First-principles data

Ca$_{2}$BiFeO$_{6}$ in C2/m by r2SCAN+U => VB1–VB2 splitting in the spin channel of the VBM 0.33 eV
Mn$_{2}$ThO$_{6}$ in C2/m by r2SCAN+U => VB1–VB2 splitting in the spin channel of the VBM 0.02 eV
Cs$_{2}$CeP$_{2}$S$_{7}$ in C2 by r2SCAN+rVV10 => VB1–VB2 splitting in the spin channel of the VBM 0.00 eV, magnitude of the VBM offset between spin channels 1.09 eV
Ag$_{2}$Sc$_{2}$NpSe$_{6}$ in C2/m by r2SCAN+rVV10 => VB1–VB2 splitting in the spin channel of the VBM 0.08 eV
K$_{3}$NaV$_{2}$Cl$_{9}$ in C2/m by r2SCAN+U+rVV10 => VB1–VB2 splitting in the spin channel of the VBM 0.40 eV
CaMn$_{2}$O$_{4}$ in P2$_{1}$/m by r2SCAN+U => VB1–VB2 splitting in the spin channel of the VBM 0.00 eV
Pr6RuBr10 in P-1 by r2SCAN+rVV10 => VB1–VB2 splitting in the spin channel of the VBM 0.09 eV
CsTlFe$_{2}$Cl$_{8}$ in C2/m by r2SCAN+U+rVV10 => VB1–VB2 splitting in the spin channel of the VBM 0.00 eV
MgInTiS$_{4}$ in Imma by r²SCAN => VB1–VB2 splitting in the spin channel of the VBM 1.34 eV
Cs$_{2}$PuI$_{2}$Cl$_{4}$ in C2/m by r2SCAN+rVV10 => VB1–VB2 splitting in the spin channel of the VBM 0.16 eV
K2AgSnCl8 in P-1 by r2SCAN+rVV10 => VB1–VB2 splitting in the spin channel of the VBM 0.21 eV
Ba4PaRu3O12 in Cm by r²SCAN => VB1–VB2 splitting in the spin channel of the VBM 0.00 eV
SrAg$_{2}$PuCl$_{8}$ in P$\bar{1}$ by r2SCAN+rVV10 => VB1–VB2 splitting in the spin channel of the VBM 0.01 eV
GaCrCl$_{2}$F in P4/mmm by r2SCAN+U => VB1–VB2 splitting in the spin channel of the VBM 0.89 eV
Gd$_{4}$Se$_{3}$S$_{4}$ in C2/m by r2SCAN+rVV10 => VB1–VB2 splitting in the spin channel of the VBM 0.05 eV
YMnInSe$_{3}$ in Cmcm by r2SCAN+rVV10 => VB1–VB2 splitting in the spin channel of the VBM 0.21 eV
LiTl$_{3}$Pu$_{2}$S$_{6}$ in C2/m by r2SCAN+rVV10 => VB1–VB2 splitting in the spin channel of the VBM 0.24 eV
Li2AcUF8 in I-4 by r2SCAN+U => VB1–VB2 splitting in the spin channel of the VBM 0.05 eV
RbFe2Cl6 in C2 by r2SCAN+U+rVV10 => VB1–VB2 splitting in the spin channel of the VBM 0.00 eV
Li2BaPu2O7 in I4/mmm by r²SCAN => VB1–VB2 splitting in the spin channel of the VBM 0.05 eV
Rb2TlCo2F7 in Imm2 by r2SCAN+U => VB1–VB2 splitting in the spin channel of the VBM 0.00 eV
serrabrancaite (MnPO$_{4}$·H$_{2}$O) by r2SCAN+U => VB1–VB2 splitting in the spin channel of the VBM 0.00 eV
Na$_{3}$Mg$_{2}$MoO$_{6}$ in C2/m by r2SCAN+U => VB1–VB2 splitting in the spin channel of the VBM 1.58 eV
BaCo(AsO$_{4}$)$_{2}$ in R$\bar{3}$ by r2SCAN+U => VB1–VB2 splitting in the spin channel of the VBM 0.00 eV
6H-Ba$_{3}$YRu$_{2}$O$_{9}$ by r²SCAN => VB1–VB2 splitting in the spin channel of the VBM 0.06 eV
CuIn$_{2}$GeO$_{6}$ in P1 by r²SCAN => VB1–VB2 splitting in the spin channel of the VBM 0.38 eV
Tl$_{3}$CeY$_{2}$Te$_{6}$ in C2/m by r2SCAN+rVV10 => VB1–VB2 splitting in the spin channel of the VBM 0.07 eV
MgV6O5F19 in P1 by r2SCAN+U+rVV10 => VB1–VB2 splitting in the spin channel of the VBM 0.40 eV
UMoO5 (uranium molybdenum oxide) in Pcca, orthorhombic by r2SCAN+U => VB1–VB2 splitting in the spin channel of the VBM 0.00 eV
CoCrO$_{4}$ in Pnma by r2SCAN+U => VB1–VB2 splitting in the spin channel of the VBM 0.06 eV
EuNi$_{2}$V$_{2}$O$_{8}$ in R$\bar{3}$ by r2SCAN+U => VB1–VB2 splitting in the spin channel of the VBM 0.01 eV, magnitude of the VBM offset between spin channels 2.93 eV
Cu$_{3}$Co(OH)$_{6}$Cl$_{2}$ in P2$_{1}$ by r2SCAN+U => VB1–VB2 splitting in the spin channel of the VBM 0.02 eV